Computed values

We ran HSE06 on the K₃LaBr₆ (112̄0) surface in No. 148 (t_film = 8.2 Å) and found that its electron affinity is 1.63 eV.

When the (11-20) surface of B2PSb in R3m (3.5 Å film) is calculated with LAK, the electron affinity is 4.03 eV.

We ran HSE06 on the (010) surface of MgCdZn2Se4 in Cm (4.1 Å film) and found that its electron affinity is 3.19 eV.

When the YScN₂ (110) surface in No. 141 (t_film = 16.6 Å) is calculated with LDA, the electron affinity is 3.03 eV.

When a sheet of Hf2ZrS4Se2 in C2 (3 layers) is calculated with r²SCAN+D3(BJ), the electron affinity is 5.17 eV.

When the (11-20) surface of La2RuAlO6 in R-3 (5.5 Å film) is calculated with r²SCAN+D3(BJ)-ATM, the electron affinity is 3.40 eV.

We ran WC on the (11-20) surface of MgCdHg2Te4 in R3m (6.9 Å film) and found that its electron affinity is 3.62 eV.

When the Zr₂N₂O (110) surface in No. 12 (t_film = 11.7 Å) is calculated with r²SCAN+D3(BJ)-ATM, the electron affinity is 3.10 eV.

We ran HISS on the Ag₃AsS₄ (100) surface in No. 31 (t_film = 7.7 Å) and found that its electron affinity is 3.67 eV.

When the BaTiO₃ (001) surface in No. 12 (t_film = 18.1 Å) is calculated with GAM, the electron affinity is 2.69 eV. As measured, BaTiO3 (phase not stated) has an electron affinity of 3.82 eV (conduction band minimum relative to vacuum).

We ran PBEsol on the (11-20) surface of In2Ga2PSb3 in P3m1 (8.7 Å film) and found that its electron affinity is 3.91 eV.

When the ZnSi₂O₅ (001) surface in No. 63 (t_film = 9.7 Å) is calculated with PBEsol, the electron affinity is 4.46 eV.

We ran PBEsol on the BaSO₄ (100) surface in No. 62 (t_film = 8.8 Å) and found that its electron affinity is 1.17 eV.

We ran HSE06 on the (100) surface of Pb2SnS3 in Pmmn (12.4 Å film) and found that its electron affinity is 3.35 eV.

When the SnGeSeTe (010) surface in No. 9 (t_film = 12.6 Å) is calculated with r2SCAN, the electron affinity is 4.12 eV.

We ran r2SCAN on the (010) surface of In2PSb in Cm (10.9 Å film) and found that its electron affinity is 3.91 eV.

When a neutral missing Sn atom (VSn) (next to 1 S and 5 Se) in a sheet of Sn₃S₂Se₄ (27 atoms per supercell) is calculated with LAK (remark: doubtful), the electron affinity is 4.76 eV.

We ran HSE06 on the LaVO₄ (001) surface in No. 88 (t_film = 11.9 Å) and found that its electron affinity is 3.19 eV.

We ran HSE06 on the BaV₂F₆ (112̄0) surface in No. 162 (t_film = 11.0 Å) (remark: not the ground state) and found that its electron affinity is 1.76 eV.

When the (100) surface of KLiZnTe2 in I-4m2 (17.3 Å film) is calculated with HSEsol, the electron affinity is 2.89 eV.

When a film, in (0001) orientation, of Ba₂NiF₆ (approximately 9 Å thick, indexed in the unit cell of the ordered structure) is calculated with TASK, the electron affinity is 0.77 eV.

We ran HISS+SOC on the Y₂Sc₅N₇ (001) surface in No. 12 (t_film = 14.3 Å) and found that its electron affinity is 2.97 eV.

We ran PBEsol on the (100) surface of CaAl2Te4 in P4/nbm (4.0 Å film) and found that its electron affinity is 3.47 eV.

We ran r²SCAN+D3(BJ) on a two-dimensional (2D) nanosheet of Hf₂SSe₃ in No. 10 (1 monolayer) and found that its electron affinity is 5.01 eV.

We ran LDA on a two-dimensional (2D) nanosheet of SiSbTe₃ in No. 148 (2 layers thick) and found that its electron affinity is 4.30 eV.

When the CdZn₄S₂Te₃ (010) surface in No. 8 (t_film = 8.3 Å) is calculated with HSE06, the electron affinity is 3.31 eV.

We ran r²SCAN+D3(BJ)-ATM on a substitutional Bi impurity at the Sn site (BiSn) (6-fold site) in a sheet of Sn₂O₃ (1-in-12 replacement) (remark: doubtful) and found that its electron affinity is 5.58 eV.

We ran r2SCAN on a film, in (112̄0) orientation, of KIrS₂ (~11 Å thick, indexed on the ordered crystal's axes, outermost K replaced by Rb) and found that its electron affinity is 2.36 eV.

When a sheet of HfSe3 is calculated with HSE06, the electron affinity is 4.56 eV.

We ran r2SCAN on the (010) surface of In5As2Sb3 in Cm (6.7 Å film) and found that its electron affinity is 4.37 eV.

We ran MS-PBEl on the Ca₄InSb (101) surface in No. 123 (t_film = 8.6 Å) and found that its electron affinity is 2.11 eV.

We ran r²SCAN+D3(BJ) on a two-dimensional (2D) nanosheet of Bi₂PoSe₂ in No. 160 (2 layers thick) (remark: doubtful) and found that its electron affinity is 5.80 eV.